Calculated properties

Calculations on subsurface N interstitial at the Si-terminated (112) surface of tetragonal WSi2 (the most weakly bound atom of an adsorbed layer of 4.8 N atoms/nm² (4 per cell), with the others left on the surface, most stable site 2.15 to 4.3 Å deep) with rev-vdW-DF2 yield a height of N relative to the top atomic plane of the clean surface of -3.52 Å, a distance between N and the closest Si atom of 1.78 Å, a distance between N and the closest W atom of 2.01 Å, a minimum separation between this N and the remaining N adatoms of 4.75 Å and a net Bader charge of N of -2.01 e.